Calculated properties

B3PW91 gives Li2SiN2 [I4/mmm] a calculated direct gap E_g,dir of 3.159 eV.

r2SCAN meta-GGA predicts that Ir1 Sb1 Se1 [Pmn2_1, orthorhombic] has a calculated direct gap E_g,dir of 1.154 eV.

r2SCAN meta-GGA gives Ca3MgO4 [Cmmm] (+1.6% uniaxial strain along [001], other dimensions held) a calculated direct gap E_g,dir of 4.539 eV.

HSE06 hybrid DFT predicts that In1 Na1 S2 [R3m, rhombohedral] has a calculated direct gap E_g,dir of 2.955 eV.

SCAN0 gives Be2 Ge1 P4 Sn1 [I-4, tetragonal] (in the Be2SnSiP4 lattice) a calculated direct gap E_g,dir of 2.556 eV.

TPSSh gives K2PbSe2O8 [R-3m] (-1.6% biaxial strain in the (11-20) plane) a calculated direct gap E_g,dir of 5.266 eV.

GW (G0W0@r2SCAN) gives Cd1 Cs1 I6 Sc1 [P312, trigonal] a calculated direct gap E_g,dir of 4.380 eV.

RS-DDH+SOC predicts that Hf1 O4 Si1 [I4_1/amd, tetragonal] (uniaxial [110] strain of -3%) has a calculated direct gap E_g,dir of 8.579 eV.

SCAN gives Cu1 Rh1 Sn1 Ti1 [F-43m, cubic] (remark: doubtful: the gap is so narrow that the bands may be crossed or inverted) a calculated direct gap E_g,dir of 1.160 eV.

AM05 gives Pb5 S2 Se2 Te1 [R3m, rhombohedral] (ε = +2% along [0001], all other strain components zero) a calculated direct gap E_g,dir of 0.434 eV.

PBE0 gives SrCaAuBi [F-43m] a calculated direct gap E_g,dir of 0.895 eV.

HSE06 hybrid DFT predicts that SnGe3O6 [R3] (at 1.5 GPa) has a calculated direct gap E_g,dir of 4.368 eV.

HSE12 gives Hf2 Se6 Ti1 [C2/m, monoclinic] a calculated direct gap E_g,dir of 0.988 eV.

HSE06 hybrid DFT gives ordered MgSe0.5Te0.5 [R3m, rhombohedral] a calculated direct gap E_g,dir of 2.599 eV.

mBJ predicts that Be1 H2 [I-42d, tetragonal] (uniaxial [100] strain of -2.4%) has a calculated direct gap E_g,dir of 7.760 eV.

HSE06 hybrid DFT gives Ca2BN2I [R-3m] a calculated direct gap E_g,dir of 4.120 eV.